{"compound": "monoclinic hafnia", "space_group": "P2_1/c", "system": "complex of an aluminum atom occupying a hafnium lattice site and an yttrium atom occupying a hafnium lattice site, charge -1, spin 1/2, about C1 symmetry, nucleus: Hf with 7 O at 2.02 to 2.31 Å, 2.14 Å from the atom with the most spin", "method": "r²SCAN on HSE06 geometries", "remark": "this charge is never the stable one", "∫(ρ↑ − ρ↓) dV over the atom's Voronoi cell [electrons]": -0.015}
{"compound": "4H-silicon carbide", "space_group": "P6_3mc", "system": "complex of a sulfur atom occupying a carbon lattice site and a silicon monovacancy, 4H polytype, charge +1, spin 3/2, on the hexagonal site of Si and the quasi-cubic site of C, about Cs symmetry, nucleus: C with 4 Si at 1.88 to 1.89 Å, 2.91 Å from the atom with the most spin, mean of 2 alike", "method": "r²SCAN on HSE06 geometries", "remark": "a state with opposed spins is lower; the ground state is unsure", "∫(ρ↑ − ρ↓) dV over the atom's Voronoi cell [electrons]": 0.050}